Computed values

LDA run on Ca2In in P-62m, no. 189 (remark: doubtful) finished: average DOS within approximately ±0.2 eV of the Fermi level = 0.643 states/eV per atom
r2SCAN run on Cd2HgZnS4 in Cm, no. 8 finished: mass density = 5.350 g/cm^3, mean nearest-neighbour (NN) spacing = 2.431 Å, a = 13.34 Å, unit-cell edge length b = 8.158 Å, cell parameter along the c axis = 9.698 Å, lattice parameter β (conventional cell) = 133.3 degrees
rev-vdW-DF2 run on Ta2WVS8 in Imm2, no. 44, at a pressure of 1 GPa finished: volume per atom = 18.1 Å³/atom
r2SCAN run on W4Ni in I4/m, no. 87 finished: average DOS within approximately ±0.2 eV of the Fermi level = 0.816 states/eV per atom
PBEsol run on MnCu5Sb in P4/mmm finished: net magnetic moment μ = 0.58 μB per atom
HSE06 run on ordered ZrAs0.25P0.75 in Pm-3m, no. 221, keeping the Am4AsP3 lattice (remark: doubtful) finished: average DOS within approximately ±0.2 eV of the Fermi level = 0.471 states/eV per atom
HSE06 run on LaCuS2 in P6_3/mmc, no. 194 finished: calculated minimum direct band gap = 3.549 eV, median photon energy hν for optical transitions = 6.909 eV
vdW-DF2 run on Fe3Ge in Pm-3m, no. 221, +3% biaxial strain parallel to (001) finished: calculated E_gap = 0.00 eV
MACE-MPA-0 (machine-learned potential) run on Ag12Sn2BiAs in I4/mmm finished: lowest ω_opt(Γ) (< 0 if imaginary) = 47.73 cm^-1
PBEsol run on ordered InAs0.5P0.5 in P4/nmm, no. 129 finished: volume per atom = 21.4 Å³/atom
r2SCAN+rVV10 run on Ti3CrSe8 in P-3m1, no. 164 finished: ΔHf = -1.15 eV atom⁻¹
rigid-ion Morse (force field) run on Cu2ScAlO4 in R-3m, no. 166 finished: volume per atom = 11.3 Å³/atom
PBEsol run on Fe4Co3Ni in Pmmm, no. 47 finished: a = 2.878 Å, unit-cell edge length b = 3.907 Å, cell parameter along the c axis = 7.809 Å, mass density = 8.678 g/cm^3, mean nearest-neighbour (NN) spacing = 2.415 Å
r2SCAN run on Ti3TaC3 in Cmcm, no. 63, +1.6% biaxial strain parallel to (010) finished: maximum distance from Ta to its first-shell neighbors = 2.209 Å, εzz (z normal to the (010) plane) = -0.995 %
PBEsol run on Gd3Te2F4 in I4/mmm, no. 139 finished: net magnetic moment μ = 2.24 μB per atom
r2SCAN run on ScTiPt in P-62m, no. 189 finished: average DOS within approximately ±0.2 eV of the Fermi level = 0.593 states/eV per atom
PBEsol run on anti-ThCr2Si2-type Gd2BiO2, -1% biaxial strain parallel to (001) finished: average DOS within approximately ±0.2 eV of the Fermi level = 0.137 states/eV per atom, spin polarisation in the vicinity of the Fermi level = -11.32 %, max. atomic spin moment ms = 6.827 μB, elastic strain energy = 2.226 meV/atom, avg. in-plane stress (+ = tension) = -1.788 GPa
PBEsol run on SrLiSeF in P4/nmm, no. 129 finished: C33 = 68.60 GPa, C44 = 35.54 GPa, Poisson's ratio νH in the Hill approximation = 0.240, polycrystalline longitudinal sound velocity = 4.608 km s⁻¹, aggregate shear-wave velocity VS = 2.696 km s⁻¹, Debye temperature from elastic constants = 335.9 K
PBEsol run on LuIrAl in P-62m, no. 189 finished: mass density = 12.13 g/cm^3, mean nearest-neighbour (NN) spacing = 2.691 Å, a = 6.911 Å, cell parameter along the c axis = 3.915 Å, avg. NN distance at the Lu site (15 neighbors) = 3.168 Å
PBEsol run on RuInO4 in P2_1/c, no. 14, +3% biaxial strain parallel to (001) (remark: doubtful) finished: elastic strain energy = 15.59 meV/atom, avg. in-plane stress (+ = tension) = 7.313 GPa
optB88-vdW run on C6H7N3O3 in P2_1/c, no. 14 (remark: doubtful) finished: electron effective mass m* = 4.70 m_e
HSE06 run on Pb3Hg2S4Se in I-4m2 finished: volume per atom = 32.4 Å³/atom
MVS run on YNb2Al4 in I4/mmm, no. 139 finished: average DOS within approximately ±0.2 eV of the Fermi level = 0.406 states/eV per atom
r2SCAN+D3(BJ) run on In5AlP4As2 in P3m1, no. 156, +1% biaxial strain parallel to (11-20) finished: calculated minimum direct band gap = 0.594 eV
PBEsol run on Fe4Ir in I4/m, +1.2% biaxial strain in the (100) plane finished: net magnetic moment μ = 2.08 μB per atom
PET-OMat-S (machine-learned potential) run on CrRu2MgZn in Pmmn, no. 59 finished: ΔHf = -0.01 eV atom⁻¹
r2SCAN run on Rb4IrS4 in C2/m, no. 12 (remark: not the ground state) finished: Debye temperature from elastic constants = 163.4 K
HSE06 run on PdCu6Al7 in P2/m, no. 10 finished: volume per atom = 13.4 Å³/atom
PBEsol run on Mn4P3 in C2/m, no. 12 finished: lowest ω_opt(Γ) (< 0 if imaginary) = 98.14 cm^-1
rev-vdW-DF2 run on PICl6 in P-421m, at 4 GPa finished: median photon energy hν for optical transitions = 6.473 eV
r2SCAN run on Hf2BiAs in R-3m, no. 166 finished: volume per atom = 22.7 Å³/atom
r2SCAN run on BaCo2Si in P6_3/mmc, no. 194 (remark: doubtful) finished: volume per atom = 20.8 Å³/atom